Calculated properties

free pair of neutral arsenic and iodine atoms, energies in the center-of-mass system, collision at zero impact parameter, lowest state found; scalar-relativistic PBE0 (remark: not checked against measurements); minimum approach distance at an energy of 1000 eV 0.669 Å; minimum approach distance at an energy of 3000 eV 0.4718 Å
free pair of neutral copper and technetium atoms, energies in the center-of-mass system, collision at zero impact parameter, lowest state found; scalar-relativistic Hartree-Fock (remark: not checked against measurements); minimum approach distance at an energy of 1 eV 2.166 Å; minimum approach distance at an energy of 3 eV 1.930 Å; minimum approach distance at an energy of 10 eV 1.619 Å; minimum approach distance at an energy of 30 eV 1.338 Å; minimum approach distance at an energy of 100 eV 1.045 Å; minimum approach distance at an energy of 300 eV 0.815 Å
free pair of neutral nitrogen and tellurium atoms, energies in the center-of-mass system, collision at zero impact parameter, lowest state found; scalar-relativistic CCSD(T) (remark: not checked against measurements); minimum approach distance at an energy of 1000 eV 0.4559 Å; minimum approach distance at an energy of 3000 eV 0.2908 Å
free pair of neutral manganese and platinum atoms, energies in the center-of-mass system, collision at zero impact parameter, lowest state found; scalar-relativistic MP2 (remark: not checked against measurements; lacks spin-orbit coupling, which matters here; far from CCSD(T), as second order isn't enough); minimum approach distance at an energy of 30 eV 1.313 Å